Calculated properties

Formula  Space group  System  Theory  Remark  Result
CdMgS2  P-6m2  -  rev-vdW-DF2  -  energy of formation -0.87 eV per atom
trigonal Si2CGe  P3m1, No. 156  -  r2SCAN  doubtful: it includes the strain energy of another functional's geometry  energy of formation 0.34 eV per atom
Sb2SeTe2  -  sheet  MS2  -  mean electron mass 0.11 electron masses
α-FeBiO3  -  -  PBE+U  -  energy of formation -1.68 eV per atom
hexagonal WMoS2Se2  P-6m2, No. 187  -  PBE+D3(BJ)  -  density 7.521 g/cm³; mean distance to the nearest neighbour 2.469 Å; lattice constant a 3.213 Å; lattice constant c 12.40 Å; mean distance from the W site to its 6 nearest neighbours 2.523 Å
BiSbTe3  C2/m  -  PBE  doubtful: it includes the strain energy of another functional's geometry  energy of formation -0.17 eV per atom
cubic TiZrBa2O6  Fm-3m, No. 225  -  LDA  -  density 6.410 g/cm³; mean distance to the nearest neighbour 2.152 Å; lattice constant a 8.083 Å; mean distance from the Ba site to its 8 nearest neighbours 2.859 Å
Cu  -  -  WC  -  density of states within about 0.2 eV of the Fermi level 0.309 states/eV per atom; mean Fermi velocity 10.74 10⁵ m/s
rhombohedral Hf2Si3C5  R3m, No. 160  +3% (0001) biaxial strain  PBE  -  volume 13.3 Å³ per atom
cubic NaTaO3  Pm-3m  -  WC  doubtful  hole mass (harmonic mean over directions) 1.612 m_e
trigonal FeMoPBi  P3m1, No. 156  -  r2SCAN  -  density of states at the Fermi level 0.680 states/eV per atom; mean Fermi velocity 3.059 10⁵ m/s; spin polarisation near the Fermi level -52.49 %; largest spin moment on one atom 1.879 μB
monoclinic ZrHf3S6Se2  Pm, No. 6  +3% (001) biaxial strain  optB86b-vdW  -  mean electron mass 0.59 electron masses